Crystal, Case, Functional, Remark, Result
"O-substituted AlSb (F-43m, Sb-site dopant fraction 6.25%, dopant concentration 1.1×10²¹ cm⁻³)", "dopants neutral and periodically arranged, cell fixed at undoped r2SCAN+rVV10, Wyckoff site symmetry 3m, no SOC", LAK on r²SCAN geometries, not checked against measurements, energy of the L valley above the CBM (undoped) 0.216 eV; Ec(Γ) − E_CBM in the undoped host 0.705 eV
SiGe (F-43m) with V on 6.25% of the Si sites (1.5×10²¹ cm⁻³), "ordered alloy, periodic array of neutral dopants, at the undoped r2SCAN lattice, no spin-orbit coupling", r2SCAN, not checked against measurements, energy of the L valley above the CBM (undoped) 0.421 eV
SiGe (F-43m) with V replacing 1.56% of the Si atoms (3.7×10²⁰ cm⁻³), "chemically ordered alloy, periodic neutral impurities, r2SCAN lattice of the undoped host, spin-orbit coupling neglected", r2SCAN, not checked against measurements, "energy of the L valley above the CBM (undoped) 0.421 eV; change in L-valley energy upon doping, measured from the conduction band edge -0.006 eV"
ZnTe (F-43m) with In replacing 1.56% of the Zn atoms (2.8×10²⁰ cm⁻³), "ordered doping with neutral centers, lattice parameters constrained to undoped r2SCAN+rVV10 values, excluding spin-orbit coupling", TASK on r²SCAN geometries, not checked against measurements, energy of the L valley above the CBM (undoped) 0.262 eV
GaP (F-43m) with Sn replacing 1.56% of the Ga atoms (3.9×10²⁰ cm⁻³), "periodically doped with neutral impurities, r2SCAN cell parameters from before doping, excluding SOC", TASK on r²SCAN geometries, not checked against measurements; its carriers are neither clearly free nor bound, energy of the L valley above the CBM (undoped) 0.232 eV; Ec(Γ) − E_CBM in the undoped host 0.797 eV
GaAs (F-43m) with Mn replacing 3.12% of the Ga atoms (6.9×10²⁰ cm⁻³), "neutral impurities periodically arranged on sites of -43m symmetry, undoped crystal's r2SCAN cell dimensions, no spin-orbit interaction", TASK on r²SCAN geometries, not checked against measurements, "energy of the L valley above the CBM (undoped) 0.337 eV; change in L-valley energy upon doping, measured from the conduction band edge 0.006 eV"